Calculated properties

[r2SCAN+rVV10] Hf(NMe2)4 adsorbed on bare In0.5Ga0.5As(110), intact molecule, surface coverage 0.51 nm^-2 (remark: the alloy is an ordered stand-in): net Bader charge on the adsorbate = 0.12 e, vacuum level shift on adsorption = -0.87 eV
[optB88-vdW//r2SCAN+rVV10] bare Cu(111) slab, reaction Hf(NEtMe)4 → Hf(NEtMe)3* + NEtMe* (Hf(NEtMe)4 = tetrakis(ethylmethylamido)hafnium) at a full inhibitor layer of acetylacetone (enol) (bound by Hacac → C5H7O2* + ½ H2; 2.7 per nm²), cell footprint 1.48 nm² (remark: not checked against measurements; the inhibitors move aside, over an unknown barrier; the top may be a constrained point on the way into the layer): transition-state energy (relative to the separated reactants) = -0.45 eV, shift of the transition-state energy by the inhibitor (inhibited less uninhibited surface, each at its best site) = 0.65 eV
[r2SCAN] amorphous indium-gallium oxide (1:2 In:Ga), O atom (bonded to 2 In and 2 Ga; 3.69 Å from the defect) at interstitial H (charge -1; as a hydroxyl; nearest metals In at 2.4 Å, In at 2.7 Å, In at 2.7 Å, In at 2.8 Å and In at 3.0 Å) (remark: not checked against measurements; a learned potential made the glass; it may ionize in a larger cell; metals trap two of the electrons, and in HSE06 such forms are almost never as stable as charge +1; includes a lasting rearrangement of the glass; without the cell's charged background, about 0.2 eV higher per unit of positive charge; with the core hole its sign may differ): initial-state O 1s binding-energy shift (relative to its element's mean in the defect-free film) = 0.06 eV, initial-state O 1s binding-energy shift (relative to the same atom without the defect) = -0.58 eV
[HSE06] AlN (aluminum nitride), substitutional zirconium impurity at the aluminum site, minimum-energy configuration at every charge state (remark: not checked against measurements): transition level above the valence band top at a hydrostatic volume change of -1.5% (0/-1) = 5.250 eV, transition level above the valence band top at a hydrostatic volume change of +1.5% (0/-1) = 5.195 eV, transition level above the valence band top at -2% biaxial strain in the (001) plane (0/-1) = 5.460 eV, transition level above the valence band top at +2% biaxial strain in the (001) plane (0/-1) = 4.982 eV, transition level above the valence band top at -1% strain under uniaxial stress along [100] in the most favourable orientation (0/-1) = 5.288 eV, transition level above the valence band top at +1% strain under uniaxial stress along [100] in the most favourable orientation (0/-1) = 5.199 eV
[transition-state theory on r2SCAN+rVV10] amorphous TiO2 film surface with an areal OH density of 4.1/nm², reaction O-H* + Ti(NMe2)4 → O-Ti(NMe2)3* + HNMe2 (Ti(NMe2)4 = tetrakis(dimethylamido)titanium) at a full inhibitor layer of butanethiol (bound by BuSH + OH* → C4H9S* + H2O; 2.7 per nm²), less one molecule per cell,, at a gas pressure of 10 Pa, in a 1.46 nm² simulation cell (remark: not checked against measurements; one patch of a glass that a learned potential made; with estimated vibrations): log10 of the net rate per site in s⁻¹, ignoring competing reactions (150 °C) = 4.2, log10 of the net rate per site in s⁻¹, ignoring competing reactions (250 °C) = 4.2, log10 of the net rate per site in s⁻¹, ignoring competing reactions (350 °C) = 4.1
[B2GP-PLYP-D3(BJ)//ωB97X-D3(BJ)] the gas-phase dissociative electron attachment e⁻ + SnF(OH)2 → SnF(OH)⁻ + OH (remark: not checked against measurements): thermochemical threshold energy at 0 K = 0.86 eV
[DD-r2SCAN] wurtzite GaN [P63mc], Pb on Ga's site, net spin 0 μB at charge +1 and 1 μB at charge 0 (remark: such values missed their lab check): vertical emission energy if radiative (electron capture at charge +1) = 0.14 eV, vertical photoionization energy (electron release from charge 0) = 1.54 eV, vertical emission energy if radiative (hole capture at charge 0) = 2.15 eV, vertical photoionization energy (hole release from charge +1) = 3.55 eV
[harmonic transition-state theory on RPBE//rev-vdW-DF2] the reaction CH3C(CH2)NC(CH3)NC(CH2)CH2* → CH2C(CH2)NC(CH3)NC(CH2)CH2* + H* on Ni-terminated δ-Ni2Si(100) (axes b < a < c): log10 of the forward rate constant in s⁻¹ (200 °C) = 4.6, log10 of the forward rate constant in s⁻¹ (300 °C) = 6.0, log10 of the forward rate constant in s⁻¹ (400 °C) = 7.0, log10 of the backward rate constant in s⁻¹ (300 °C, per site at unit coverages) = 8.6
[r2SCAN+rVV10] HfSiO4 glass, reaction Hf-O + NH3 → Hf-NH2 + H-O of one molecule with one Hf-O bond, at one 2.11 Å bond picked as typical, with the attacked Hf bonded to 6 O, and the leaving O to 1 Si and 2 Hf at angles of 92° and 135° to the bond, in the product (remark: a learned potential made the glass; other bonds change too; the attacked bond doesn't fully break): distance from the attacked Hf to the leaving O = 2.38 Å, distance from the attacked Hf to the molecule's N = 2.22 Å, distance from the molecule's N to the transferred H = 2.12 Å, distance from the leaving O to the transferred H = 0.97 Å
[transition-state theory on r2SCAN+rVV10] a-SiCN:H (39 at.% H, Si36N22C28H54), one H2O molecule, in the limiting constriction of one cell, whose centre lies 2.03 Å from the nearest atom of the undistorted network, shortest contact 1.46 Å for H···H (remark: not checked against measurements; the glass is a bond-switching model; for the intact gas, which may also react with the glass; uncertain by an order of magnitude or more; a real film may be far more permeable): log10 of the permeability in mol/(m s Pa) (that cell's, dilute gas, 200 °C) = -13.4, log10 of the permeability in mol/(m s Pa) (that cell's, dilute gas, 400 °C) = -13.8
[optB88-vdW//rev-vdW-DF2] reaction 6 Mo(s) + Si2H6(g) → 2 Mo3Si(s) + 3 H2(g) (remark: not checked against measurements): electronic reaction energy = -2.51 eV, reaction free energy with each gas at 1 bar (200 °C) = -3.47 eV, reaction free energy with each gas at 1 bar (300 °C) = -3.64 eV, reaction free energy with each gas at 1 bar (400 °C) = -3.82 eV
[ωB97M-V/SMD//B3LYP-D4] aqueous cleavage of the Sn-O bond of Sn(OH)3-OSn(OH)2CH3 (a cluster model of a tin-oxo resist) by water, hydrolysis pathway, in pure water, 3 extra water molecules treated explicitly (remark: this method missed its lab check; includes the metal's uptake of water; the metal may hold too few waters; forms with a further bridge, which can be much lower, were left out): electronic energy of the reactant complex relative to the separated reactants = -123.9 kJ/mol, electronic energy of the transition state relative to the separated reactants (Sn-O breaks) = -84.4 kJ/mol, electronic energy of the product complex relative to the separated reactants = -86.9 kJ/mol
[transition-state theory on optB88-vdW//r2SCAN+rVV10] amorphous SiO2 film surface with an areal OH density of 4.1/nm², reaction Mo(cht)(CO)3 → Mo(cht)(CO)2* + CO (Mo(cht)(CO)3 = tricarbonyl(cycloheptatriene)molybdenum) at a full inhibitor layer of bis(dimethylamino)dimethylsilane (bound by SiMe2(NMe2)2 + H* → SiC4H12N* + C2H7N; 2.1 per nm²), at a gas pressure of 10 Pa, in a 1.45 nm² simulation cell (remark: not checked against measurements; an unconfirmed saddle; one patch of a glass that a learned potential made; other bonds change too; the slab has a lower form; with estimated vibrations): log10 of the net rate per site in s⁻¹, ignoring competing reactions (150 °C) = -16.3, log10 of the net rate per site in s⁻¹, ignoring competing reactions (250 °C) = -13.5, log10 of the net rate per site in s⁻¹, ignoring competing reactions (350 °C) = -11.5
[r2SCAN+rVV10//rev-vdW-DF2] cyclo[CH2CH2CH2CH2CH] adsorbed on Si-terminated ZrSi2(021) (axes c < a < b) (remark: the same calculation in rev-vdW-DF2 missed its lab check): formation energy (against CH4(g) and H2(g)) = 3.27 eV
[a collision-limit estimate on PBE0-D3(BJ)] the gas-phase reaction [Ag(NH2)]2 → 2 Ag(NH2) (remark: not checked against measurements): log10 of an upper bound on the high-pressure rate constant in s⁻¹ (200 °C) = -1.5, log10 of an upper bound on the high-pressure rate constant in s⁻¹ (300 °C) = 1.9, log10 of an upper bound on the high-pressure rate constant in s⁻¹ (400 °C) = 4.2
[PBE0-D3(BJ)/SMD//B3LYP-D4] aqueous-phase B–F hydrolysis of [B(OH)2F–F]⁻ with H3O⁺ acting as the acid, 1 M etchant, +3 explicit H2O, dissociative route (remark: this method missed its lab check): Gibbs energy barrier at 25 °C (largest rise from the reactants or any minimum reached first) = 49.5 kJ/mol, log10 of the Eyring rate per bond in s⁻¹ (25 °C, 1 mol/L of etchant) = 4.1
[PBEsol] a 2-atom Pt cluster on bare θ-TaN(0001), ending in Ta, lowest form found, unreacted with the surface (remark: the same calculation in r2SCAN+rVV10 missed its lab check): binding energy per atom against isolated adatoms (positive if bound) = -0.06 eV, energy to detach one atom as an isolated adatom = -0.11 eV, energy per atom relative to the bulk metal = -1.26 eV
[B2GP-PLYP-D3(BJ)//ωB97X-D3(BJ)] the gas-phase dissociative ionization e⁻ + GeHMeCl2 → GeHCl2⁺ + CH3 + 2 e⁻ (remark: not checked against measurements): thermochemical threshold energy at 0 K = 11.50 eV
[r2SCAN+rVV10] NiAl(110) with a terrace Cl coverage of 4.3 nm⁻², etch step *AlCl + *Cl → AlCl2(g) (the Al is an adatom, and takes Cl from the terrace), simulation cell with a 0.92 nm² cross-section parallel to the surface (remark: not checked against measurements): reaction energy (to the adsorbed products, before desorption) = -0.37 eV
[r2SCAN on HSE06 geometries] β-silicon nitride [P6_3/m], carbon–carbon complex (C_{Si}–C_{N}), charge 0, spin 1/2, on the N site with 3 Si at a mean 1.73 Å, about Cs symmetry, nucleus: N with 1 C at 1.53 Å and 2 Si at 1.77 Å, 2.51 Å from the atom with the most spin, mean of 2 alike: net spin on the atom (in its Voronoi cell) = 0.030 electrons
[one-shot HSE06 on r2SCAN+rVV10 orbitals and geometries] unsupported (011) nanosheet comprising 8 cationic layers of orthorhombic Pca21-ZrO2, polar axis: c, cell: 1x2 (76 Å²), positive face: F⁻ added, negative face: F replaces O, 1 of each per cell (remark: not checked against measurements; it may have no barrier to the lower form; only metastable; the k-mesh can miss a band edge): electron affinity (from the bulk band edge, polarization's positive face) = 2.75 eV, electron affinity (from the bulk band edge, polarization's negative face) = 2.56 eV
[r2SCAN + one-dimensional multiphonon theory with HSE06 coupling] 4H-silicon carbide [P6_3mc], carbon interstitial, spin state with total moment 1 μB for defect charge -1 and 0 μB for defect charge -2 (remark: such values missed their lab check badly, and real capture can be far faster): direct multiphonon capture cross-section at 300 K (electron capture at charge -1) = 7.6e-17 cm²
[r2SCAN+rVV10] Si(100) 2×1 with both atoms of every dimer bearing one H, etch step (*Ge)2(*GeH)SiF + HF(g) → (*Ge)2SiF2 + *GeH2 (HF breaking the Si-Ge dimer bond; Ge in place of three of the site's Si neighbours), simulation cell with a 1.18 nm² cross-section parallel to the surface: length of the new Si-F bond in the product = 1.60 Å, length of the new Ge-H bond in the product = 1.52 Å
[r2SCAN+rVV10//PBE0-D3(BJ)] the gas-phase reaction Al(N(CH3)2)2(Me-amd) → Al(CH3NCH2)(N(CH3)2)(Me-amd) + H, Me-amd: N,N'-dimethylacetamidinate (remark: not checked against measurements): reaction enthalpy at 298 K = 351.4 kJ/mol
[scalar-relativistic CCSD(T)] free pair of neutral boron and thallium atoms, lowest electronic state found, relative to the separated-atom limit (remark: not checked against measurements; lacks spin-orbit coupling, which matters here): interaction energy (1.4 Å apart) = 8.991 eV, interaction energy (1.5 Å apart) = 5.260 eV, interaction energy (1.6 Å apart) = 2.761 eV, interaction energy (1.8 Å apart) = 0.027 eV, interaction energy (2 Å apart) = -1.052 eV
[ωB97X-D3(BJ)] formation of TiF3 and SiH3F from TiF4 and SiH3 via gas-phase abstraction: activation entropy at 298 K and 1 bar (from separated reactants, doublet path) = -125.1 J/(mol K), zero-point contribution to the activation enthalpy (from separated reactants, doublet path) = 7.0 kJ/mol
[RPBE//rev-vdW-DF2] the reaction CH3N(C)CH2* → CH3N(C)CH* + H* on Co(0001) (remark: not checked against measurements): reaction energy (each species adsorbed separately) = 0.12 eV
[r2SCAN+rVV10 on rescaled rev-vdW-DF2 geometries] outward diffusion of B at the Ru/Si-terminated CsCl-type RuSi(110) surface, 1.4 B/nm², most stable site at 2.15–4.3 Å depth → most stable site at depth ≤ 2.15 Å (remark: not checked against measurements): overall barrier (without zero-point energy) = 2.43 eV
[PBE0-D3(BJ)//ωB97X-D3(BJ)] gas-phase dissociative ionization e⁻ + ZnMe(NEtMe) → Zn(NEtMe)⁺ + CH3 + 2 e⁻ (remark: not checked against measurements): thermochemical threshold energy at 0 K = 10.21 eV
[r2SCAN + defect scattering theory] TiSi2 (titanium disilicide) [Cmcm], boron at an interstitial site (remark: not checked against measurements): residual resistivity in the dilute limit (averaged over directions) = 12.1 μΩ cm per at.%, residual resistivity in the dilute limit (along a) = 6.72 μΩ cm per at.%, residual resistivity in the dilute limit (along b) = 20.7 μΩ cm per at.%, residual resistivity in the dilute limit (along c) = 8.79 μΩ cm per at.%
[ωB97M-V without VV10//ωB97X-D3(BJ)] gaseous FeCl(CO)3, name: tricarbonylchloroiron (remark: a ground state's spin is unsure): dipole moment = 3.21 D
[HSE06 on r2SCAN geometries] amorphous indium-zinc oxide (1:1 In:Zn), O atom (bonded to 2 In and 2 Zn; 3.93 Å from the defect) at interstitial H (charge -1; as H on metal; nearest metals In at 1.8 Å, Zn at 1.9 Å, In at 2.5 Å, In at 2.8 Å and Zn at 2.8 Å) (remark: such values missed their lab check; a learned potential made the glass; usually not the lowest form at this charge): quadrupole coupling C_Q of ¹⁷O = -1.61 MHz